* polar dissociation of an isolated RuO<sub>2</sub>I<sub>2</sub> molecule to RuO<sub>2</sub>I⁻ and I⁺ by electron impact: B2GP-PLYP-D3(BJ)//ωB97X-D3(BJ) (remark: not checked against measurements; includes a large, rough spin-orbit shift) thermochemical threshold at 0 K 8.96 eV
* gaseous Nb(OMe), name: methoxoniobium: B2GP-PLYP-D3(BJ)//ωB97X-D3(BJ) (remark: not checked against measurements) IE_v 6.47 eV, adiabatic ionization energy (AIE) 5.97 eV, EA (vertical) 0.57 eV, electron affinity (adiabatic) 0.61 eV, vertical detachment energy (VDE) of the anion 0.63 eV
* beryllium–cesium neutral-atom pair in isolation, lowest potential curve found, separated-atom asymptote set to zero: scalar-relativistic LDA (remark: not checked against measurements) pair potential V(r) at r = 0.125 Å 9991.7 eV, pair potential V(r) at r = 0.15 Å 7298.5 eV, pair potential V(r) at r = 0.2 Å 4284.9 eV, pair potential V(r) at r = 0.25 Å 2687.4 eV, pair potential V(r) at r = 0.3 Å 1777.9 eV, pair potential V(r) at r = 0.35 Å 1237.8 eV
* gaseous Si(allyl)F3, name: (allyl)trifluorosilane: binary-encounter-Bethe (BEB) theory on Hartree-Fock orbitals with an ωB97M-V threshold (remark: not checked against measurements) total ionisation cross section σ<sub>ion</sub> for 12 eV electrons 0.282 Å², total ionisation cross section σ<sub>ion</sub> for 15 eV electrons 0.768 Å², total ionisation cross section σ<sub>ion</sub> for 20 eV electrons 2.34 Å², total ionisation cross section σ<sub>ion</sub> for 30 eV electrons 6.03 Å², total ionisation cross section σ<sub>ion</sub> for 50 eV electrons 9.77 Å², total ionisation cross section σ<sub>ion</sub> for 70 eV electrons 11.1 Å²
* thermal ALD cycle RuOF<sub>4</sub> / purge / H<sub>2</sub> / purge for Ru on Ru(0001), doses: 10 Pa for 2 s then 100 Pa for 10 s, with 5 s purges: a mean-field microkinetic model on optB88-vdW//rev-vdW-DF2 (worse than guessing on published processes) (remark: this model missed its lab check; no growth of Ru; that may be false, as this functional puts deposition too far uphill; a gap in growth may be false, as a full layer can jam in the model) net growth per cycle (GPC) of Ru at 300 °C 0.057 atoms/nm²
* gas-phase dissociative ionization e⁻ + Al(iBu)2 → Al(iBu) + iBu⁺ (rearranged) + 2 e⁻: r²SCAN-D4//ωB97X-D3(BJ) (remark: not checked against measurements) thermochemical threshold at 0 K 8.36 eV
* inward diffusion of N at the Rh(111) surface, the most weakly bound atom of an adsorbed layer of 10.6 N atoms/nm² (6 per cell), with the others left on the surface, from its most stable site up to 2.15 Å deep to that 2.15 to 4.3 Å deep: rev-vdW-DF2 + harmonic transition-state theory (remark: not checked against measurements) log10 k (k in s⁻¹) at 200 °C -3.3, log10 k (k in s⁻¹) at 300 °C -0.4, log10 k (k in s⁻¹) at 400 °C 1.6
* the transition state of the gas-phase oxidative addition Rh(CH2CHCH2)(CO)2 + CH3CH2I → Rh(CH2CHCH2)(C2H5)I(CO)2, singlet path: ωB97X-D3(BJ) absolute value of the imaginary frequency 464 cm⁻¹, Hirshfeld charge of the first reactant fragment 0.03 e
* gaseous SiFBr, name: bromofluorosilylene: ωB97M-V//ωB97X-D3(BJ) energy of the relaxed cation relative to the cation at the neutral geometry -0.35 eV, energy change on structural relaxation of the anion after vertical electron attachment -0.23 eV
* hcp Ru(0001) / Nb-terminated A15 Nb3Al(001) junction, bottom-to-top order, 17:4 surface-cell match, maximum strain 1.6%, 7° twist between close-packed rows of successive crystals: LAK + Landauer transport (remark: the same calculation in r2SCAN missed its lab check on sharp joins of pure metals; an idealized interface; may not be converged) specific resistance (resistance × area) 1.60 fΩ m², mean electron reflection probability for incidence from the lower Ru 76.9 %, averaged electron reflection probability from the overlying Nb<sub>3</sub>Al side 49.0 %, Landauer conductance per unit area 0.3928 ×10¹⁵ S/m²
* aqueous equilibrium [Fe(C2O4)2(H2O)2]⁻ + C2O4²⁻ ⇌ [Fe(C2O4)3]³⁻ + 2 H2O, ligand, in any protonation state: oxalate: LC-ωPBE-D3(BJ)/SMD//B3LYP-D4 with no outer waters (remark: the same calculation in ωB97M-V/SMD missed its lab check; the method's mean absolute error on like measurements is 8.8 log units) lg K for complex formation at 25 °C 15.0
* clean platinum (111) surface, bis(cyclopentadienyl)dihydridomolybdenum adsorbed, surface cell area 1.07 nm²: transition-state theory on optB88-vdW//r²SCAN+rVV10 (remark: not checked against measurements; its electronic state is in doubt; the adsorbed molecule has a nearly broken bond) Arrhenius activation energy of molecular desorption at 250 °C 2.75 eV, log10 of the molecular desorption rate constant in s⁻¹ at 150 °C -13.7, log10 of the molecular desorption rate constant in s⁻¹ at 250 °C -7.4, log10 of the molecular desorption rate constant in s⁻¹ at 350 °C -3.2, log10 of the molecular desorption rate constant in s⁻¹ at 450 °C -0.2
* monoclinic hafnia, Mg substitutional on Hf, defect charge -2, concentration 1e20 cm⁻³, carrier-phonon scattering not included: r²SCAN + T-matrix and Boltzmann transport (remark: this method missed its lab check on dopants that give free carriers; the defect's scattering is probably a little low; the host's anharmonic force constants fit less well than usual) mean phonon-defect scattering rate at 1.5 THz (force-constant perturbation only) 8.2 ns⁻¹, mean phonon-defect scattering rate at 2 THz (force-constant perturbation only) 76 ns⁻¹, mean phonon-defect scattering rate at 3 THz (force-constant perturbation only) 83 ns⁻¹, mean phonon-defect scattering rate at 4 THz (force-constant perturbation only) 62 ns⁻¹, mean phonon-defect scattering rate at 6 THz (force-constant perturbation only) 79 ns⁻¹, mean phonon-defect scattering rate at 8 THz (force-constant perturbation only) 73 ns⁻¹
* amorphous gallium zinc oxide with an atomic Ga:Zn ratio of 1:5, O atom (of a hydroxyl; neighbours Zn at 2.02 Å (which has 4 O), Zn at 2.11 Å (5 O), Zn at 2.12 Å (4 O); H at 0.968 Å; 0.97 Å from the defect) at interstitial H (charge +1; as a hydroxyl; nearest metals Zn at 2.3 Å, Zn at 2.4 Å, Zn at 2.5 Å, Zn at 2.7 Å and Zn at 2.7 Å): HSE06 ΔSCF on r²SCAN geometries (remark: a learned potential made the glass; includes a lasting rearrangement of the glass; without the cell's charged background, about 0.2 eV higher per unit of positive charge) XPS chemical shift ΔE<sub>b</sub> of the O 1s level relative to its mean in the defect-free film 1.29 eV
* gallium arsenide, As-on-Ga antisite, charge 0, atom: Ga with 4 As at 2.45 Å, 4.0 Å from the defect: PBEsol ΔSCF on r²SCAN geometries (remark: such values missed their lab check, which had only other elements; one k-point can split like atoms by about 0.3 eV) Ga 2p core-level shift relative to the perfect crystal 0.04 eV
* gaseous CdS⁻, doublet, anion of: cadmium monosulfide: ωB97X-D3(BJ) Cd-S internuclear distance 2.321 Å
* gaseous AlCl2(NSi2H6), name: dichloro(disilylamido)aluminium: ωB97M-V without VV10//ωB97X-D3(BJ) permanent dipole moment 0.93 D
* reaction NbCl* + H* → Nb* + HCl* on Si-terminated NbSi<sub>2</sub>(10-12): RPBE//rev-vdW-DF2 (remark: this method puts whole depositions too far uphill; the surface itself rearranges) surface reaction energy ΔE, each adsorbate in its own cell 2.38 eV
* gas-phase reaction AlH(CH3)2 → Al(CH3)2 + H: r²SCAN-D4//PBE0-D3(BJ) (remark: not checked against measurements) enthalpy change for the reaction at 298 K 339.6 kJ/mol
* copper (Fm-3m), interstitial Cl, lowest-energy site, Cl coordinated by 6 Cu, Cl from HCl with H<sub>2</sub> released: RPBE on rescaled r²SCAN geometries (remark: not checked against measurements; the small cell strains the interstitial, raising its energy) heat of solution without zero-point correction 4.86 eV, solution energy E<sub>sol</sub> with r²SCAN ZPE 4.86 eV
* ZrO<sub>2</sub> in the polar orthorhombic Pca2_1 structure with La replacing 6.25% and Y replacing 6.25% of the cations, charge-balanced by vacancies on 3.12% of the O sites, fully relaxed, single Zr<sub>28</sub>La<sub>2</sub>Y<sub>2</sub>O<sub>62</sub> SQS: r2SCAN meta-GGA (remark: not checked against measurements; the polar phase is strongly distorted) a-axis lattice constant 5.284 Å, b-axis length 5.139 Å, c lattice parameter 5.176 Å
* amorphous 1:1:2 indium-gallium-zinc oxide, In atom (bonded to 5 O; 3.77 Å from the defect) at an O vacancy (charge +2; the missing O was bonded to 1 Ga and 2 Zn; nearest metals Zn at 1.9 Å, Zn at 2.1 Å, Ga at 2.6 Å, Ga at 3.1 Å and Zn at 3.2 Å): HSE06 on r²SCAN geometries (remark: such values missed their lab check, which had only other elements; a learned potential made the glass) nuclear quadrupole interaction constant C_Q(¹¹⁵In) -232 MHz
* hydrogen-passivated silicon (001) surface with 2×1 periodicity, reaction SiH4(g) + H* → SiH3* + H2(g) (exchange with a surface group; the two bonds swap partners) at a surface Ge atom next to Ge, 2.36 nm² supercell: transition-state theory on r²SCAN+rVV10 (remark: not checked against measurements) log10 of the reaction rate per free site in s⁻¹ from the gas at 1 Torr and 400 °C -12.7, log10 of the reaction rate per free site in s⁻¹ from the gas at 1 Torr and 600 °C -8.9, log10 of the reaction rate per free site in s⁻¹ from the gas at 1 Torr and 800 °C -6.5, log10 of the reaction rate per free site in s⁻¹ from the gas at 1 Torr and 1000 °C -4.8
* Si(100)-(2×1), with one Cl on each dimer atom, one impact of a neutral 15 eV Ar atom, incident along the normal, aimed at a point 0.1 Å from the highest Si atom, on a line that passes 0.75 Å from Cl 1.9 Å above the top and 0.10 Å from Si at the top, slab at 0 K: r²SCAN molecular dynamics (remark: one trajectory, not a mean) final kinetic energy E<sub>k</sub> of the atoms left behind after a 505 fs simulation 3.61 eV, ΔE<sub>pot</sub>(t<sub>end</sub> = 505 fs) 6.92 eV, accumulated damping loss E<sub>damp</sub> to the surrounding solid at the last time step (t = 505 fs) 4.31 eV